Simulation summary

With r2SCAN meta-GGA, we obtain for LaPt₃B (space group P4mm) a N_5d(EF) of La in states/(eV·La atom) of 0.17, a N_4f(EF) of La in states/(eV·La atom) of 0.020, a N_5d(EF) of Pt in states/(eV·Pt atom) of 0.047 and a N_2p(EF) of B in states/(eV·B atom) of 0.083. With r2SCAN meta-GGA, we obtain for W4Cr5 (space group I4/mmm) a N_5d(EF) of W in states/(eV·W atom) of 0.25 and a N_3d(EF) of Cr in states/(eV·Cr atom) of 0.19. Calculations on V3Cr2B6 (space group Cmmm) with r2SCAN meta-GGA yield a N_3d(EF) of V in states/(eV·V atom) of 0.96, a N_3d(EF) of Cr in states/(eV·Cr atom) of 1.08 and a N_2p(EF) of B in states/(eV·B atom) of 0.072. With r2SCAN meta-GGA, we obtain for TaGa2Al (space group I-4m2) a N_5d(EF) of Ta in states/(eV·Ta atom) of 0.44, a N_4s(EF) of Ga in states/(eV·Ga atom) of 0.001, a N_4p(EF) of Ga in states/(eV·Ga atom) of 0.030 and a N_3p(EF) of Al in states/(eV·Al atom) of 0.028.